When an O atom (bonded to 1 In, 1 Ga and 2 Zn at 1.87 to 2.15 Å) in a-In–Ga–Zn–O with cation ratio In:Ga:Zn = 1:3:6 (defect-free, melt-quenched sample 8) is calculated with r2SCAN with semicore states (remark: such values missed their lab check; a learned potential made the glass), the nuclear quadrupole coupling constant C_Q of ¹⁷O is 2.57 MHz.
When an O atom (bonded to 3 Ga; 3.09 Å from the defect) at an O vacancy holding one H (charge +1; as H on metal; the missing O was bonded to 3 Ga; nearest metals Ga at 1.7 Å, Ga at 1.8 Å, Ga at 2.6 Å, Ga at 3.3 Å and Ga at 3.4 Å) in amorphous Ga-Zn oxide (Ga:Zn = 5:1) is calculated with r2SCAN meta-GGA (remark: such values missed their lab check; a learned potential made the glass; includes a lasting rearrangement of the glass), the nuclear quadrupole coupling constant C_Q of ¹⁷O is 5.82 MHz and the electric-field-gradient (EFG) asymmetry η is 0.47.
When an O atom (bonded to 3 In; 3.98 Å from the defect) at an O vacancy holding one H (charge -1; as H on metal; the missing O was bonded to 4 In; nearest metals In at 1.9 Å, In at 2.2 Å, In at 2.4 Å, In at 2.4 Å and In at 3.4 Å) in a-In2O3 is calculated with HSE06 on r2SCAN geometries (remark: such values missed their lab check; a learned potential made the glass; it may ionize in a larger cell; metals trap two of the electrons, and in HSE06 such forms are almost never as stable as charge +1; includes a lasting rearrangement of the glass), the nuclear quadrupole coupling constant C_Q of ¹⁷O is 5.38 MHz.
We ran HSE06 on r2SCAN geometries on an O atom (bonded to 2 In and 2 Ga; 3.75 Å from the defect) at interstitial H (charge +1; as a hydroxyl; nearest metals Ga at 2.4 Å, Ga at 2.5 Å, In at 3.0 Å, Ga at 3.2 Å and Ga at 3.3 Å) in amorphous In-Ga oxide (In:Ga = 1:2) (remark: such values missed their lab check; a learned potential made the glass; includes a lasting rearrangement of the glass) and found that its nuclear quadrupole coupling constant C_Q of ¹⁷O is -2.21 MHz.
When an O atom (bonded to 1 In, 1 Ga and 1 Zn at 1.82 to 2.10 Å) in a-In–Ga–Zn–O with cation ratio In:Ga:Zn = 2:1:3 (defect-free, melt-quenched sample 7) is calculated with LAK on r2SCAN geometries (remark: such values missed their lab check; a learned potential made the glass), the nuclear quadrupole coupling constant C_Q of ¹⁷O is 4.62 MHz.
We ran LAK on r2SCAN geometries on an O atom (bonded to 3 Ga at 1.85 to 1.93 Å) (the lower in coupling of 2 such) in a-Ga2O3 (defect-free, melt-quenched sample 6) (remark: such values missed their lab check; a learned potential made the glass) and found that its nuclear quadrupole coupling constant C_Q of ¹⁷O is 4.25 MHz.
We ran r2SCAN with semicore states on an O atom (bonded to 1 Ga and 2 Zn at 1.82 to 2.00 Å) in amorphous Ga-Zn-O with Ga:Zn = 1:1 (defect-free, melt-quenched sample 6) (remark: such values missed their lab check; a learned potential made the glass) and found that its nuclear quadrupole coupling constant C_Q of ¹⁷O is 5.41 MHz.
We ran LAK on r2SCAN geometries on an O atom (bonded to 1 In, 1 Ga and 1 Zn; 2.76 Å from the defect) at an O vacancy with one H 3.6 Å away (charge -1; as H on metal; the missing O was bonded to 2 In and 1 Ga; the metals nearest to the vacant site are Zn at 1.5 Å, In at 1.9 Å, Zn at 2.1 Å, Zn at 2.6 Å and Ga at 3.0 Å) in amorphous InGaZnO4 (cooled at 270 K/ps) (remark: such values missed their lab check; a learned potential made the glass; metals trap two of the electrons, and in HSE06 such forms are almost never as stable as charge +1; includes a lasting rearrangement of the glass) and found that its nuclear quadrupole coupling constant C_Q of ¹⁷O is 5.82 MHz.
We ran LAK on r2SCAN geometries on an O atom (bonded to 2 In and 2 Zn; 3.53 Å from the defect) at interstitial H (charge +1; as a hydroxyl; nearest metals In at 2.6 Å, In at 2.6 Å, In at 2.7 Å, Zn at 2.8 Å and Zn at 2.9 Å) in amorphous In-Zn-O with In:Zn = 2:1 (remark: such values missed their lab check; a learned potential made the glass) and found that its nuclear quadrupole coupling constant C_Q of ¹⁷O is -2.43 MHz.
When an O atom (bonded to 4 In; 2.70 Å from the defect) at interstitial H (charge -1; as H on metal; nearest metals Zn at 1.8 Å, In at 2.0 Å, Zn at 2.8 Å, Zn at 3.0 Å and In at 3.0 Å) in amorphous In-Zn oxide (In:Zn = 1:2) is calculated with r2SCAN meta-GGA (remark: such values missed their lab check; a learned potential made the glass; usually not the lowest form at this charge; the sign means little, as η is near 1), the nuclear quadrupole coupling constant C_Q of ¹⁷O is -1.83 MHz and the electric-field-gradient (EFG) asymmetry η is 0.96.
We ran LAK on r2SCAN geometries on an O atom (bonded to 2 In and 2 Ga at 1.84 to 2.31 Å) in amorphous In-Ga-O with In:Ga = 2:1 (defect-free, melt-quenched sample 8) (remark: such values missed their lab check; a learned potential made the glass) and found that its nuclear quadrupole coupling constant C_Q of ¹⁷O is -1.49 MHz.
When an O atom (bonded to 1 In and 3 Zn; 3.21 Å from the defect) at an O vacancy (charge +2; the missing O was bonded to 2 In and 2 Zn; nearest metals Zn at 2.0 Å, In at 2.4 Å, Zn at 2.6 Å, In at 2.9 Å and Zn at 3.3 Å) in amorphous In-Zn oxide (In:Zn = 1:5) is calculated with LAK on r2SCAN geometries (remark: such values missed their lab check; a learned potential made the glass), the nuclear quadrupole coupling constant C_Q of ¹⁷O is 2.03 MHz.
When an O atom (bonded to 2 In and 1 Ga; 3.26 Å from the defect) at an O vacancy (charge +2; the missing O was bonded to 3 In; nearest metals In at 2.2 Å, In at 2.5 Å, In at 3.1 Å, Ga at 3.5 Å and In at 3.5 Å) in a-In–Ga–Zn–O with cation ratio In:Ga:Zn = 3:1:1 is calculated with HSE06 on r2SCAN geometries (remark: such values missed their lab check; a learned potential made the glass), the nuclear quadrupole coupling constant C_Q of ¹⁷O is 4.70 MHz.
We ran r2SCAN meta-GGA on an O atom (bonded to 1 In and 2 Ga; 3.07 Å from the defect) at an O vacancy with one H 2.5 Å away (charge +1; as H on metal; the missing O was bonded to 3 Ga; the metals nearest to the vacant site are Ga at 1.8 Å, Ga at 2.2 Å, Ga at 2.3 Å, Zn at 2.8 Å and Ga at 3.1 Å) in a-In–Ga–Zn–O with cation ratio In:Ga:Zn = 1:4:1 (remark: such values missed their lab check; a learned potential made the glass) and found that its nuclear quadrupole coupling constant C_Q of ¹⁷O is 5.80 MHz and its electric-field-gradient (EFG) asymmetry η is 0.19.
When an O atom (bonded to 2 In and 2 Zn; to 2 In and 1 Zn without the defect; 3.50 Å from the defect) at interstitial H (charge -1; as a hydroxyl; nearest metals Zn at 2.3 Å, Zn at 2.4 Å, In at 2.6 Å, Ga at 2.6 Å and Ga at 2.7 Å) in amorphous In-Ga-Zn oxide (In:Ga:Zn = 2:3:1) is calculated with r2SCAN meta-GGA (remark: such values missed their lab check; a learned potential made the glass; metals trap two of the electrons, and in HSE06 such forms are almost never as stable as charge +1; includes a lasting rearrangement of the glass), the nuclear quadrupole coupling constant C_Q of ¹⁷O is 2.33 MHz and the electric-field-gradient (EFG) asymmetry η is 0.50.
We ran r2SCAN meta-GGA on an O atom (bonded to 3 Ga; to 4 Ga without the defect; 3.52 Å from the defect) at an O vacancy (charge +2; the missing O was bonded to 2 Ga and 1 Zn; nearest metals Zn at 1.7 Å, Ga at 2.2 Å, Ga at 2.6 Å, Ga at 3.1 Å and Zn at 3.1 Å) in amorphous Ga-Zn-O with Ga:Zn = 2:1 (remark: such values missed their lab check; a learned potential made the glass; includes a lasting rearrangement of the glass) and found that its nuclear quadrupole coupling constant C_Q of ¹⁷O is 6.00 MHz and its electric-field-gradient (EFG) asymmetry η is 0.50.
We ran HSE06 on r2SCAN geometries on an O atom (bonded to 4 In; 3.45 Å from the defect) at interstitial H (charge -1; as a hydroxyl; nearest metals Zn at 2.5 Å, Zn at 2.7 Å, In at 2.8 Å, In at 2.8 Å and In at 3.0 Å) in amorphous In-Zn-O with In:Zn = 1:1 (remark: such values missed their lab check; a learned potential made the glass; it may ionize in a larger cell; metals trap two of the electrons, and in HSE06 such forms are almost never as stable as charge +1) and found that its nuclear quadrupole coupling constant C_Q of ¹⁷O is -2.19 MHz.
We ran HSE06 on r2SCAN geometries on an O atom (bonded to 1 In, 1 Ga and 1 Zn; 3.87 Å from the defect) at interstitial H (charge -1; as a hydroxyl; nearest metals In at 2.4 Å, Ga at 2.5 Å, In at 2.5 Å, In at 2.6 Å and Zn at 2.7 Å) in a-In–Ga–Zn–O with cation ratio In:Ga:Zn = 4:1:1 (remark: such values missed their lab check; a learned potential made the glass; it may ionize in a larger cell; metals trap two of the electrons, and in HSE06 such forms are almost never as stable as charge +1; includes a lasting rearrangement of the glass; the sign means little, as η is near 1) and found that its nuclear quadrupole coupling constant C_Q of ¹⁷O is 3.79 MHz.
We ran HSE06 on r2SCAN geometries on an O atom (bonded to 1 In and 2 Ga; 3.68 Å from the defect) at an O vacancy (charge 0; the missing O was bonded to 3 Ga; nearest metals Ga at 1.9 Å, Ga at 2.2 Å, Ga at 2.4 Å, Ga at 2.6 Å and Ga at 3.9 Å) in amorphous In-Ga-O with In:Ga = 1:5 (remark: such values missed their lab check; a learned potential made the glass) and found that its nuclear quadrupole coupling constant C_Q of ¹⁷O is -4.21 MHz.
When an O atom (bonded to 3 In and 1 Ga; 2.43 Å from the defect) at interstitial H (charge +1; as a hydroxyl; nearest metals In at 2.4 Å, Ga at 2.4 Å, Ga at 2.5 Å, In at 2.6 Å and In at 3.8 Å) in amorphous In-Ga-O with In:Ga = 1:1 is calculated with HSE06 on r2SCAN geometries (remark: such values missed their lab check; a learned potential made the glass), the nuclear quadrupole coupling constant C_Q of ¹⁷O is 3.43 MHz.
We ran LAK on r2SCAN geometries on an O atom (bonded to 2 In and 2 Zn; 2.28 Å from the defect) at an O vacancy holding two H (charge 0; as two H on metals; the missing O was bonded to 1 In, 1 Ga and 2 Zn; nearest metals Ga at 1.8 Å, Zn at 2.1 Å, In at 2.4 Å, Zn at 2.6 Å and Ga at 3.3 Å) in a-In–Ga–Zn–O with cation ratio In:Ga:Zn = 1:1:4 (remark: such values missed their lab check; a learned potential made the glass) and found that its nuclear quadrupole coupling constant C_Q of ¹⁷O is 2.35 MHz.
When an O atom (bonded to 1 In and 2 Zn; 3.24 Å from the defect) at interstitial H (charge -1; as H on metal; nearest metals Ga at 1.8 Å, In at 1.9 Å, Ga at 3.1 Å, Ga at 3.3 Å and Ga at 3.3 Å) in amorphous In-Ga-Zn oxide (In:Ga:Zn = 1:3:2) is calculated with r2SCAN meta-GGA (remark: such values missed their lab check; a learned potential made the glass; usually not the lowest form at this charge; includes a lasting rearrangement of the glass), the nuclear quadrupole coupling constant C_Q of ¹⁷O is 5.43 MHz and the electric-field-gradient (EFG) asymmetry η is 0.51.
We ran HSE06 on r2SCAN geometries on an O atom (bonded to 3 In; 3.86 Å from the defect) at interstitial H (charge -1; as H on metal; nearest metals In at 1.9 Å, In at 2.1 Å, Ga at 2.3 Å, Ga at 2.6 Å and In at 2.8 Å) in a-In–Ga–Zn–O with cation ratio In:Ga:Zn = 10:1:1 (remark: such values missed their lab check; a learned potential made the glass; usually not the lowest form at this charge) and found that its nuclear quadrupole coupling constant C_Q of ¹⁷O is 5.52 MHz.
We ran r2SCAN with semicore states on an O atom (bonded to 2 Ga and 1 Zn at 1.83 to 1.92 Å) in amorphous Ga-Zn-O with Ga:Zn = 1:2 (defect-free, melt-quenched sample 3) (remark: such values missed their lab check; a learned potential made the glass) and found that its nuclear quadrupole coupling constant C_Q of ¹⁷O is 4.25 MHz.
We ran r2SCAN meta-GGA on an O atom (bonded to 1 In and 3 Zn; 3.50 Å from the defect) at interstitial H (charge +1; as a hydroxyl; nearest metals Zn at 2.4 Å, Zn at 2.5 Å, Zn at 2.7 Å, In at 2.8 Å and Zn at 3.0 Å) in amorphous In-Zn-O with In:Zn = 1:3 (remark: such values missed their lab check; a learned potential made the glass) and found that its nuclear quadrupole coupling constant C_Q of ¹⁷O is -1.71 MHz and its electric-field-gradient (EFG) asymmetry η is 0.36.
When an O atom (bonded to 1 In, 1 Ga and 2 Zn; 2.79 Å from the defect) at an O vacancy with one H 2.7 Å away (charge -1; as H on metal; the missing O was bonded to 1 In and 3 Zn; the metals nearest to the vacant site are Zn at 1.6 Å, Zn at 1.8 Å, In at 2.0 Å, Zn at 2.2 Å and Zn at 3.1 Å) in a-In–Ga–Zn–O with cation ratio In:Ga:Zn = 5:1:6 is calculated with HSE06 on r2SCAN geometries (remark: such values missed their lab check; a learned potential made the glass; it may ionize in a larger cell; metals trap two of the electrons, and in HSE06 such forms are almost never as stable as charge +1), the nuclear quadrupole coupling constant C_Q of ¹⁷O is 2.35 MHz.
We ran r2SCAN meta-GGA on an O atom (bonded to 1 Ga and 2 Zn; 3.23 Å from the defect) at interstitial H (charge -1; as H on metal; nearest metals Zn at 1.7 Å, Zn at 1.7 Å, Zn at 2.2 Å, Zn at 2.8 Å and Zn at 3.4 Å) in amorphous Ga-Zn-O with Ga:Zn = 1:5 (remark: such values missed their lab check; a learned potential made the glass; usually not the lowest form at this charge; the sign means little, as η is near 1) and found that its nuclear quadrupole coupling constant C_Q of ¹⁷O is -3.81 MHz and its electric-field-gradient (EFG) asymmetry η is 0.98.
We ran HSE06 on r2SCAN geometries on an O atom (bonded to 1 In and 3 Zn; 2.66 Å from the defect) at interstitial H (charge +1; as a hydroxyl; nearest metals Ga at 2.5 Å, In at 2.7 Å, Zn at 2.7 Å, Zn at 2.7 Å and Zn at 2.9 Å) in a-In–Ga–Zn–O with cation ratio In:Ga:Zn = 1:1:2 (remark: such values missed their lab check; a learned potential made the glass) and found that its nuclear quadrupole coupling constant C_Q of ¹⁷O is -2.80 MHz.
We ran HSE06 on r2SCAN geometries on an O atom (bonded to 1 In and 3 Zn; 3.63 Å from the defect) at interstitial H (charge +1; as a hydroxyl; nearest metals Zn at 2.5 Å, In at 2.6 Å, In at 2.7 Å, Zn at 2.9 Å and In at 3.1 Å) in amorphous In-Ga-Zn oxide (In:Ga:Zn = 2:1:2) (remark: such values missed their lab check; a learned potential made the glass) and found that its nuclear quadrupole coupling constant C_Q of ¹⁷O is -3.79 MHz.
When an O atom (bonded to 2 In and 1 Ga; 2.65 Å from the defect) at an O vacancy holding two H (charge 0; as two H on metals; the missing O was bonded to 1 In and 2 Ga; nearest metals Ga at 2.1 Å, In at 2.1 Å, Ga at 2.4 Å, Ga at 3.2 Å and In at 3.7 Å) in amorphous In-Ga-Zn oxide (In:Ga:Zn = 3:2:1) is calculated with r2SCAN meta-GGA (remark: such values missed their lab check; a learned potential made the glass), the nuclear quadrupole coupling constant C_Q of ¹⁷O is 5.61 MHz and the electric-field-gradient (EFG) asymmetry η is 0.47.